clean (100)-oriented TiN surface, C atom (in C4H12HfN2; bonded to 3 H and N; C-N 1.44 Å) of the adsorbed product of the step Hf(NMe2)3* → Hf(NMe2)2* + NMe2* (earlier: Hf(NMe2)4 dissociates at its bond to NMe2), adsorbed at an areal density of 0.86/nm² by RPBE ΔSCF on r2SCAN+rVV10 geometries (remark: its lab check passed, but had no case like this; the program warned about the relaxation's electronic state; the product may have lower forms; the hole is probably overscreened in this small cell) -> C 1s binding energy (referenced to the Fermi level, calibrated to one measured line) 286.33 eV
gas-phase ion-pair formation e⁻ + LaCl2(NEtMe) → LaCl(NEtMe)⁺ + Cl⁻ + e⁻ by CCSD(T)//ωB97X-D3(BJ) (remark: not checked against measurements) -> E_th (thermochemical, 0 K) 6.91 eV
atomic H adsorbed on Ru(0001) precovered with 1.9 cod per nm², 1.59 nm² cell, cod: 1,5-cyclooctadiene by r2SCAN+rVV10//rev-vdW-DF2 (remark: the same calculation in rev-vdW-DF2 missed its lab check on clean surfaces; the clean surface's cell may differ in width) -> change in E_ads with respect to the pristine surface (positive = less strongly bound) 0.16 eV
zinc-blende cadmium(II) telluride, Li_i defect by DD-RSH-CAM -> shortest Li–Te separation, defect charge +1 2.78 Å
the reaction CH3CNCH2* → CH3C* + CH2N* on Al/Cu-terminated θ-CuAl2(101) by rev-vdW-DF2 -> N-C bond length in the transition state (breaking bond) 2.10 Å, abs(ν_imag) at the TS, rigid slab 188 1/cm, net charge on the adsorbate at the saddle point (Bader partitioning) -2.82 e, zero-point energy contribution to the forward activation barrier -0.10 eV
an O vacancy with 2 N in place of 2 O beside it near the interface of amorphous Al2O3 on monolayer MoS2, 1.5 Å into the amorphous Al2O3 from interface 1 by HSE06+D3(BJ) (remark: one site in one model; its depth differs with its charge; this method missed its lab check) -> isotropic N-14 hyperfine coupling constant of the atom with the largest spin density, charge state +3 32.7 MHz
baddeleyite (zirconium(IV) oxide), nearest-neighbor Ge_Zr–N_O pair, charge +1, on the O site with 3 Zr at 2.05 to 2.16 Å, atom: Zr with 6 O at 2.03 to 2.30 Å and 1 N at 2.26 Å, 2.3 Å from the defect by DFT-r2SCAN -> ground-state q_Bader(Zr) 2.62 e, defect-induced change in the Bader charge on zirconium -0.05 e
cluster of 5 In atoms on Mo(110) precovered with 0.5 ML of O at threefold sites in a (2×1) pattern, prior to any reaction with the substrate by r2SCAN+rVV10 (remark: this method missed its lab check; a larger cell may hold a lower, longer shape) -> E(heaped or upright) − E(flat-lying) 0.64 eV